Computed values

At the r2SCAN with spin–orbit coupling level, C8H16N2O6Zn (P21/c) shows a valence spin splitting of 0.00 meV, a valence spin splitting coefficient α of 0.00 eV Å, a conduction spin splitting of 0.00 meV and a conduction spin splitting coefficient α of 0.00 eV Å.
At the r2SCAN with spin–orbit coupling level, rhombohedral MgSe2 (R-3m) shows a valence spin splitting of 0.00 meV, a valence spin splitting coefficient α of 0.00 eV Å, a conduction spin splitting of 0.00 meV and a conduction spin splitting coefficient α of 0.00 eV Å.
At the r2SCAN with spin–orbit coupling level, Rb4BaSi3O9 (Ama2) shows a valence spin splitting of 2 meV and a conduction spin splitting of 0.00 meV.
According to r2SCAN with spin–orbit coupling, C20H16N2 (P21) has a valence spin splitting of 0.00 meV and a conduction spin splitting of 0.00 meV.
According to r2SCAN with spin–orbit coupling, triclinic N2Na4O2W (P-1) has a valence spin splitting of 0.00 meV, a valence spin splitting coefficient α of 0.00 eV Å, a conduction spin splitting of 0.00 meV and a conduction spin splitting coefficient α of 0.00 eV Å.
At the r2SCAN with spin–orbit coupling level, orthorhombic As3RbSn3 (Pnma) shows a valence spin splitting of 0.00 meV, a valence spin splitting coefficient α of 0.00 eV Å, a conduction spin splitting of 0.00 meV and a conduction spin splitting coefficient α of 0.00 eV Å.
At the r2SCAN with spin–orbit coupling level, triclinic C16H10Br2F4N2 (P-1) shows a valence spin splitting of 0.00 meV, a valence spin splitting coefficient α of 0.00 eV Å, a conduction spin splitting of 0.00 meV and a conduction spin splitting coefficient α of 0.00 eV Å.
According to r2SCAN with spin–orbit coupling, monoclinic AsFeTe (P21) has a valence spin splitting of 86 meV and a conduction spin splitting of 5 meV.
According to r2SCAN with spin–orbit coupling, C11H10Cl4N2Pd (P-1) has a valence spin splitting of 0.00 meV, a valence spin splitting coefficient α of 0.00 eV Å, a conduction spin splitting of 0.00 meV and a conduction spin splitting coefficient α of 0.00 eV Å.
At the r2SCAN with spin–orbit coupling level, monoclinic MgP2O6 (magnesium metaphosphate) (C2/c) shows a valence spin splitting of 0.00 meV, a valence spin splitting coefficient α of 0.00 eV Å, a conduction spin splitting of 0.00 meV and a conduction spin splitting coefficient α of 0.00 eV Å.
According to r2SCAN with spin–orbit coupling, tetragonal As2Ba2O2Zn3 (I4/mmm) has a valence spin splitting of 0.00 meV, a valence spin splitting coefficient α of 0.00 eV Å, a conduction spin splitting of 0.00 meV and a conduction spin splitting coefficient α of 0.00 eV Å.
At the r2SCAN with spin–orbit coupling level, monoclinic BaPd2Se4 (P21/m) shows a valence spin splitting of 0.00 meV, a valence spin splitting coefficient α of 0.00 eV Å, a conduction spin splitting of 0.00 meV and a conduction spin splitting coefficient α of 0.00 eV Å.
According to r2SCAN with spin–orbit coupling, cubic perovskite cesium tin chloride has a valence spin splitting of 0.00 meV, a valence spin splitting coefficient α of 0.00 eV Å, a conduction split off energy of 0.50 eV, a conduction spin splitting of 0.00 meV and a conduction spin splitting coefficient α of 0.00 eV Å.
According to r2SCAN with spin–orbit coupling, monoclinic C18H14N2O2S2 (P21/c) has a valence spin splitting of 0.00 meV, a valence spin splitting coefficient α of 0.00 eV Å, a conduction spin splitting of 0.00 meV and a conduction spin splitting coefficient α of 0.00 eV Å.
At the r2SCAN with spin–orbit coupling level, trigonal InNbO6Ti (P-31c) shows a valence spin splitting of 0.00 meV, a valence spin splitting coefficient α of 0.00 eV Å, a conduction spin splitting of 0.00 meV and a conduction spin splitting coefficient α of 0.00 eV Å.
At the r2SCAN with spin–orbit coupling level, trigonal KO8P2Pa (P-3) shows a valence spin splitting of 0.00 meV, a valence spin splitting coefficient α of 0.00 eV Å, a conduction spin splitting of 0.00 meV and a conduction spin splitting coefficient α of 0.00 eV Å.
According to r2SCAN with spin–orbit coupling, tetragonal Cl5Fr2NbS (I4mm) has a valence spin splitting of 0.00 meV and a conduction spin splitting of 0.00 meV.
At the r2SCAN with spin–orbit coupling level, monoclinic K3O3PS (P21/m) shows a valence spin splitting of 0.00 meV, a valence spin splitting coefficient α of 0.00 eV Å, a conduction spin splitting of 0.00 meV and a conduction spin splitting coefficient α of 0.00 eV Å.
According to r2SCAN with spin–orbit coupling, monoclinic Ca2LaO6Sb (Pc) has a valence spin splitting of 3 meV and a conduction spin splitting of 0.00 meV.
At the r2SCAN with spin–orbit coupling level, Y2GeO5 (C2/c) shows a valence spin splitting of 0.00 meV, a valence spin splitting coefficient α of 0.00 eV Å, a conduction spin splitting of 0.00 meV and a conduction spin splitting coefficient α of 0.00 eV Å.
At the r2SCAN with spin–orbit coupling level, LiGeSbTe3 (P3m1) shows a valence spin splitting of 99 meV, a conduction spin splitting of 0.00 meV and a conduction spin splitting coefficient α of 0.09 eV Å.
At the r2SCAN with spin–orbit coupling level, orthorhombic AlCdF6Tl (Imma) shows a valence spin splitting of 0.00 meV, a valence spin splitting coefficient α of 0.00 eV Å, a conduction spin splitting of 0.00 meV and a conduction spin splitting coefficient α of 0.00 eV Å.
At the r2SCAN with spin–orbit coupling level, rhombohedral BaBr6In2Pb (R3) shows a valence spin splitting of 42 meV, a valence spin splitting coefficient α of 0.30 eV Å, a conduction spin splitting of 34 meV and a conduction spin splitting coefficient α of 0.28 eV Å.
According to r2SCAN with spin–orbit coupling, Na4NiU3N8 (C2/m) has a valence spin splitting of 0.00 meV, a valence spin splitting coefficient α of 0.00 eV Å, a conduction spin splitting of 0.00 meV and a conduction spin splitting coefficient α of 0.00 eV Å.
According to r2SCAN with spin–orbit coupling, monoclinic RbSbCl6 (rubidium hexachloroantimonate(V)) (C2/c) has a valence spin splitting of 0.00 meV, a valence spin splitting coefficient α of 0.00 eV Å, a conduction spin splitting of 0.00 meV and a conduction spin splitting coefficient α of 0.00 eV Å.
According to r2SCAN with spin–orbit coupling, hexagonal strontium nickelate has a valence spin splitting of 0.00 meV, a valence spin splitting coefficient α of 0.00 eV Å, a conduction spin splitting of 0.00 meV and a conduction spin splitting coefficient α of 0.00 eV Å.
According to r2SCAN with spin–orbit coupling, monoclinic I6KRb3Tl2 (C2/m) has a valence spin splitting of 0.00 meV, a valence spin splitting coefficient α of 0.00 eV Å, a conduction spin splitting of 0.00 meV and a conduction spin splitting coefficient α of 0.00 eV Å.
According to r2SCAN with spin–orbit coupling, monoclinic AlBr3H6N2 (C2/m) has a valence spin splitting of 0.00 meV, a valence spin splitting coefficient α of 0.00 eV Å, a conduction spin splitting of 0.00 meV and a conduction spin splitting coefficient α of 0.00 eV Å.
At the r2SCAN with spin–orbit coupling level, orthorhombic As3YZn3 (Pnma) shows a valence spin splitting of 0.00 meV, a valence spin splitting coefficient α of 0.00 eV Å, a conduction spin splitting of 0.00 meV and a conduction spin splitting coefficient α of 0.00 eV Å.
At the r2SCAN with spin–orbit coupling level, trigonal BiO6TaTi (P-31c) shows a valence spin splitting of 0.00 meV, a valence spin splitting coefficient α of 0.00 eV Å, a conduction spin splitting of 0.00 meV and a conduction spin splitting coefficient α of 0.00 eV Å.
At the r2SCAN with spin–orbit coupling level, tetragonal H5K2NaZn (I4/mcm) shows a valence spin splitting of 0.00 meV, a valence spin splitting coefficient α of 0.00 eV Å, a conduction spin splitting of 0.00 meV and a conduction spin splitting coefficient α of 0.00 eV Å.
According to r2SCAN with spin–orbit coupling, monoclinic AgLuRaS3 (C2/m) has a valence spin splitting of 0.00 meV, a valence spin splitting coefficient α of 0.00 eV Å, a conduction spin splitting of 0.00 meV and a conduction spin splitting coefficient α of 0.00 eV Å.